Calculated properties

| Crystal | Symmetry | Case | Theory | Remark | Result |
|---|---|---|---|---|---|
| AlGa₂N₃ | P3m1, trigonal | (112̄0) facet, film thickness 7.9 Å | PBEsol | - | average nearest-neighbor distance 1.873 Å; height difference between the highest and lowest nuclei in the film 6.464 Å; shortest interatomic distance 1.796 Å |
| orthorhombic NiSi | Pnma, orthorhombic | (010) facet, film thickness 6.8 Å | PBE | - | average nearest-neighbor distance 2.271 Å; height difference between the highest and lowest nuclei in the film 4.983 Å; shortest interatomic distance 2.255 Å |
| MgCdZnO3 | P21/m | (100) surface, 5.5 Å film | r2SCAN | - | average nearest-neighbor distance 2.012 Å; height difference between the highest and lowest nuclei in the film 5.034 Å; shortest interatomic distance 1.916 Å |
| rhombohedral GeSe | R3m | sheet, 5 layers | rev-vdW-DF2 | - | average nearest-neighbor distance 2.608 Å; z_max − z_min of the atomic positions 16.14 Å; mean interlayer distance 3.690 Å |
| BAs | P6̄m2, hexagonal | atomically thin sheet, layer count 1 | rev-vdW-DF2 | - | average nearest-neighbor distance 1.956 Å; z_max − z_min of the atomic positions 0.000 Å; a 3.388 Å |
| WTaGe₄ | Cmmm, orthorhombic | (100) facet, film thickness 7.1 Å | PBEsol | - | average nearest-neighbor distance 2.626 Å; height difference between the highest and lowest nuclei in the film 5.041 Å; shortest interatomic distance 2.542 Å |
| orthorhombic Bi2Se3 | Pnma | sheet, 2 layers | r2SCAN+D3(BJ) | - | average nearest-neighbor distance 2.753 Å; z_max − z_min of the atomic positions 11.64 Å; mean interlayer distance 6.185 Å |
| Al₂MgN₂ | R3̄m, rhombohedral | (112̄0) facet, film thickness 6.1 Å | PBE | - | average nearest-neighbor distance 1.909 Å; height difference between the highest and lowest nuclei in the film 4.450 Å; shortest interatomic distance 1.818 Å |
| B2 RuSc | - | (110) facet, film thickness 18.2 Å | PBE | - | average nearest-neighbor distance 2.753 Å; height difference between the highest and lowest nuclei in the film 15.85 Å; shortest interatomic distance 2.727 Å |
| TaSe₂ | P6₃/mmc, hexagonal | atomically thin sheet, 4-layer slab | PBE+D3(BJ) | - | average nearest-neighbor distance 2.597 Å; z_max − z_min of the atomic positions 22.44 Å; mean interlayer distance 6.357 Å |
| CrTaN2 | Cm | (010) surface, 4.1 Å film | PBEsol | not the ground state | average nearest-neighbor distance 1.959 Å; height difference between the highest and lowest nuclei in the film 2.239 Å; shortest interatomic distance 1.884 Å |
| C49 ZrSi₂ | - | (001) facet, film thickness 7.4 Å | PBE | - | average nearest-neighbor distance 2.525 Å; height difference between the highest and lowest nuclei in the film 5.744 Å; shortest interatomic distance 2.389 Å |
| ordered Cd₀.₇₅Zn₀.₂₅Se₀.₅Te₀.₅ | P3m1, trigonal | (112̄0) facet, film thickness 4.4 Å | PBE | - | average nearest-neighbor distance 2.598 Å; height difference between the highest and lowest nuclei in the film 3.062 Å; shortest interatomic distance 2.407 Å |
| ordered ZnS₀.₅Te₀.₅ | P3m1, trigonal | (112̄0) facet, film thickness 6.1 Å | PBEsol | - | average nearest-neighbor distance 2.350 Å; height difference between the highest and lowest nuclei in the film 4.684 Å; shortest interatomic distance 2.244 Å |
| ordered Mg₀.₅Zn₀.₅O | Pmc2₁, orthorhombic | (010) facet, film thickness 17.0 Å | PBE | - | average nearest-neighbor distance 1.957 Å; height difference between the highest and lowest nuclei in the film 15.03 Å; shortest interatomic distance 1.856 Å |
| ordered AlP₀.₂₅As₀.₇₅ | Cm, monoclinic | (010) facet, film thickness 4.0 Å | r2SCAN | - | average nearest-neighbor distance 2.342 Å; height difference between the highest and lowest nuclei in the film 2.552 Å; shortest interatomic distance 2.287 Å |